Computed values

According to DFT (r2SCAN), ZrAu5 (C2/m) has a 4d orbital population per Zr atom (occupied states) of 3.1, a normalized first moment of the occupied Zr 4d projected density of states about E_F of -3.11 eV, a 5d orbital population per Au atom (occupied states) of 9.7 and a normalized first moment of the occupied Au 5d projected density of states about E_F of -4.65 eV. According to DFT (r2SCAN), Pt6CdSn (P4/mmm) has a 5d orbital population per Pt atom (occupied states) of 9.1, a normalized first moment of the occupied Pt 5d projected density of states about E_F of -3.11 eV, a 4d orbital population per Cd atom (occupied states) of 10, a normalized first moment of the occupied Cd 4d projected density of states about E_F of -8.75 eV, a 5s orbital population per Sn atom (occupied states) of 1.5 and a normalized first moment of the occupied Sn 5s projected density of states about E_F of -7.87 eV. According to DFT (r2SCAN), ScCu2Zn2 (I4/mmm) has a 3d orbital population per Sc atom (occupied states) of 2.0, a normalized first moment of the occupied Sc 3d projected density of states about E_F of -1.87 eV, a 3d orbital population per Cu atom (occupied states) of 9.8, a normalized first moment of the occupied Cu 3d projected density of states about E_F of -3.36 eV, a 3d orbital population per Zn atom (occupied states) of 10 and a normalized first moment of the occupied Zn 3d projected density of states about E_F of -7.55 eV. At the r2SCAN+U level, Am2TiO4 (I4/mmm) shows a 2p orbital population per O atom (occupied states) of 4.8 and a normalized first moment of the occupied O 2p projected density of states about E_F of -5.40 eV. According to r2SCAN+rVV10, C14H14O2S2 (C2/c) has a 3p orbital population per S atom (occupied states) of 4.0 and a band center ε_3p − E_VBM of occupied S states of -2.75 eV. At the DFT (r2SCAN) level, InS (R-3m) shows a 5s orbital population per In atom (occupied states) of 1.4, a band center ε_5s − E_VBM of occupied In states of -4.48 eV, a 5p orbital population per In atom (occupied states) of 1.3, a 3p orbital population per S atom (occupied states) of 4.6 and a band center ε_3p − E_VBM of occupied S states of -3.28 eV. At the DFT (r2SCAN) level, RbAg2(CO3)2 (P-1) shows a 4p orbital population per Rb atom (occupied states) of 6.0, a normalized first moment of the occupied Rb 4p projected density of states about E_F of -10.02 eV, a 4d orbital population per Ag atom (occupied states) of 9.7, a normalized first moment of the occupied Ag 4d projected density of states about E_F of -2.52 eV, a 2p orbital population per C atom (occupied states) of 1.4 and a normalized first moment of the occupied C 2p projected density of states about E_F of -6.88 eV. According to DFT (r2SCAN), SnMo6S8 (R-3) has a 5s orbital population per Sn atom (occupied states) of 1.9, a normalized first moment of the occupied Sn 5s projected density of states about E_F of -6.01 eV, a 5p orbital population per Sn atom (occupied states) of 1.5, a 4d orbital population per Mo atom (occupied states) of 5.1, a normalized first moment of the occupied Mo 4d projected density of states about E_F of -2.62 eV and a 3p orbital population per S atom (occupied states) of 4.5. At the DFT (r2SCAN) level, La2Ir2Ga (C2/c) shows a 5d orbital population per La atom (occupied states) of 2.1, a normalized first moment of the occupied La 5d projected density of states about E_F of -2.70 eV, a 4f orbital population per La atom (occupied states) of 0.2, a normalized first moment of the occupied La 4f projected density of states about E_F of -2.04 eV, a 5d orbital population per Ir atom (occupied states) of 8.0 and a normalized first moment of the occupied Ir 5d projected density of states about E_F of -2.59 eV. According to DFT (r2SCAN), Sc2PtGa3 (Pmm2) has a 3d orbital population per Sc atom (occupied states) of 1.8, a normalized first moment of the occupied Sc 3d projected density of states about E_F of -2.25 eV, a 5d orbital population per Pt atom (occupied states) of 9.0, a normalized first moment of the occupied Pt 5d projected density of states about E_F of -3.78 eV, a 4s orbital population per Ga atom (occupied states) of 1.1 and a normalized first moment of the occupied Ga 4s projected density of states about E_F of -7.18 eV. According to DFT (r2SCAN), Ir2Ga (P2/m) has a 5d orbital population per Ir atom (occupied states) of 7.9, a normalized first moment of the occupied Ir 5d projected density of states about E_F of -3.25 eV, a 4s orbital population per Ga atom (occupied states) of 1.0, a normalized first moment of the occupied Ga 4s projected density of states about E_F of -8.11 eV, a 4p orbital population per Ga atom (occupied states) of 2.2 and a normalized first moment of the occupied Ga 4p projected density of states about E_F of -4.99 eV. According to DFT (r2SCAN), orthorhombic Bi4Ti3O12 (Aea2) has a 6s orbital population per Bi atom (occupied states) of 1.8, a band center ε_6s − E_VBM of occupied Bi states of -8.05 eV, a 6p orbital population per Bi atom (occupied states) of 1.3, a band center ε_6p − E_VBM of occupied Bi states of -3.64 eV, a 3d orbital population per Ti atom (occupied states) of 2.0 and a band center ε_3d − E_VBM of occupied Ti states of -3.19 eV. According to r2SCAN+rVV10, CsZnI3 (Cmc21) has a 5p orbital population per Cs atom (occupied states) of 6.0, a band center ε_5p − E_VBM of occupied Cs states of -7.42 eV, a 3d orbital population per Zn atom (occupied states) of 10, a band center ε_3d − E_VBM of occupied Zn states of -6.04 eV, a 5p orbital population per I atom (occupied states) of 5.6 and a band center ε_5p − E_VBM of occupied I states of -1.24 eV. At the DFT (r2SCAN) level, Rb3Na2RhF9 (P-3m1) shows a 4p orbital population per Rb atom (occupied states) of 6.0, a band center ε_4p − E_VBM of occupied Rb states of -7.98 eV, a 4d orbital population per Rh atom (occupied states) of 6.6, a band center ε_4d − E_VBM of occupied Rh states of -3.54 eV, a 2p orbital population per F atom (occupied states) of 5.7 and a band center ε_2p − E_VBM of occupied F states of -2.62 eV. According to DFT (r2SCAN), YAl2Sn2 (Cmcm) has a 4d orbital population per Y atom (occupied states) of 2.4, a normalized first moment of the occupied Y 4d projected density of states about E_F of -2.66 eV, a 3p orbital population per Al atom (occupied states) of 2.0, a normalized first moment of the occupied Al 3p projected density of states about E_F of -4.31 eV, a 5s orbital population per Sn atom (occupied states) of 1.4 and a normalized first moment of the occupied Sn 5s projected density of states about E_F of -7.31 eV. At the DFT (r2SCAN) level, Sc2HfPt3Ge3 (Amm2) shows a 4s orbital population per Ge atom (occupied states) of 1.4, a normalized first moment of the occupied Ge 4s projected density of states about E_F of -9.72 eV, a 4p orbital population per Ge atom (occupied states) of 3.2 and a normalized first moment of the occupied Ge 4p projected density of states about E_F of -3.90 eV. At the DFT (r2SCAN) level, Mn11Pd21 (P4/mmm) shows a 3d orbital population per Mn atom (occupied states) of 5.4, a normalized first moment of the occupied Mn 3d projected density of states about E_F of -3.18 eV, a 4d orbital population per Pd atom (occupied states) of 9.4 and a normalized first moment of the occupied Pd 4d projected density of states about E_F of -2.76 eV. According to r2SCAN+U+rVV10, Rb2HgMnBr6 (C2/m) has a 4p orbital population per Br atom (occupied states) of 5.6 and a band center ε_4p − E_VBM of occupied Br states of -2.00 eV. According to DFT (r2SCAN), Cu3MoO3F3 (R3) has a 2p orbital population per F atom (occupied states) of 5.6 and a band center ε_2p − E_VBM of occupied F states of -5.73 eV. According to DFT (r2SCAN), NiRhB (Fdd2) has a 3d orbital population per Ni atom (occupied states) of 8.8, a normalized first moment of the occupied Ni 3d projected density of states about E_F of -1.65 eV, a 4d orbital population per Rh atom (occupied states) of 8.2, a normalized first moment of the occupied Rh 4d projected density of states about E_F of -3.51 eV, a 2p orbital population per B atom (occupied states) of 2.5 and a normalized first moment of the occupied B 2p projected density of states about E_F of -4.55 eV. At the r2SCAN+rVV10 level, C16H22CuN4O10 (P-1) shows a 2p orbital population per N atom (occupied states) of 3.9, a band center ε_2p − E_VBM of occupied N states of -6.25 eV, a 1s orbital population per H atom (occupied states) of 0.6, a band center ε_1s − E_VBM of occupied H states of -6.67 eV, a 3d orbital population per Cu atom (occupied states) of 9.2 and a band center ε_3d − E_VBM of occupied Cu states of -1.80 eV. According to DFT (r2SCAN), PdAgAu (I4mm) has a 4d orbital population per Pd atom (occupied states) of 9.5, a normalized first moment of the occupied Pd 4d projected density of states about E_F of -2.08 eV, a 4d orbital population per Ag atom (occupied states) of 9.9, a normalized first moment of the occupied Ag 4d projected density of states about E_F of -4.41 eV, a 5d orbital population per Au atom (occupied states) of 9.8 and a normalized first moment of the occupied Au 5d projected density of states about E_F of -4.18 eV. According to DFT (r2SCAN), LaRh2Bi (R-3m) has a 6s orbital population per Bi atom (occupied states) of 1.6, a normalized first moment of the occupied Bi 6s projected density of states about E_F of -11.83 eV, a 6p orbital population per Bi atom (occupied states) of 3.3 and a normalized first moment of the occupied Bi 6p projected density of states about E_F of -3.73 eV. At the DFT (r2SCAN) level, RbNi(CN)2Cl (I4/mmm) shows a 4p orbital population per Rb atom (occupied states) of 6.0, a band center ε_4p − E_VBM of occupied Rb states of -10.51 eV, a 3d orbital population per Ni atom (occupied states) of 8.4, a band center ε_3d − E_VBM of occupied Ni states of -2.13 eV, a 2p orbital population per C atom (occupied states) of 2.5 and a band center ε_2p − E_VBM of occupied C states of -4.66 eV.